Simulation summary

* Mn3Ni4As3 [I-4m2]: r²SCAN formation energy per atom -0.32 eV/atom